Calculated properties

Formula & Symmetry & System & Theory & Remark & Result \\
\hline
HfInSe₂ & R3̄m & - & LDA & - & calculated energy gap 0.00 eV \\
Mg₂Cd₃S₃Te₂ & R3m & - & PET-OMat-S (machine-learned potential) & - & lowest optical-branch frequency at the BZ center (negative for an imaginary mode) 23.97 cm^-1 \\
ScHfAl & P4/nmm & - & PBEsol & - & cell volume per atom 21.4 Å^3/atom \\
MnRh₂Ga & Fm3̄m & -1.5% uniaxial strain along [001] & r²SCAN & - & D_calc 10.11 g/cc; avg. NN distance rNN 2.603 angstrom; shortest Mn–neighbor distance in the first coordination shell 2.603 angstrom; longest center-to-vertex distance in the Mn coordination polyhedron 2.603 angstrom; mean ε_trans 0.521 % \\
Ag₂CaSnS₄ & I4̄2m & - & PET-MAD-S 1.6 (machine-learned potential) & - & B0 42 GPa \\
Ga₂BiSb & P4̄m2 & - & TM & - & cell volume per atom 29.6 Å^3/atom \\
Mg5SSe4 & Immm & at 2 GPa & PBEsol & - & cell volume per atom 19.1 Å^3/atom \\
TiNbRu₆ & P4/mmm & - & PBEsol & - & B0 284 GPa \\
PdIn₂ & R3̄m & on the lattice of AgIn2 & PBEsol & - & calculated energy gap 0.00 eV \\
NaIrSSe & R3m & - & PBEsol & doubtful & relative permittivity εr (electronic contribution, averaged over directions) 11.56; orientationally averaged refractive index in the long-wavelength limit 3.400 \\
In₂BAlSb₄ & Pm & - & PBEsol & - & cell volume per atom 28.6 Å^3/atom \\
Rb₂AuCuTe₂ & P6̄m2 & - & PBEsol & without LO-TO splitting & top zone-centre optical mode 143 cm^-1 \\
LiTeO₃F & C2/m & - & r2SCAN+D3(BJ) & - & cell volume per atom 14.1 Å^3/atom \\
In₃Ga₂P₄Sb & R3m & - & N12 & - & ΔHf -0.16 eV per atom \\
YBO3 & P21/m & - & HSE06 & - & calculated direct band gap 6.537 eV \\
Sn₄AsI₃Br₂ & C2/m & - & PET-OMat-S (machine-learned potential) & - & B0 14 GPa \\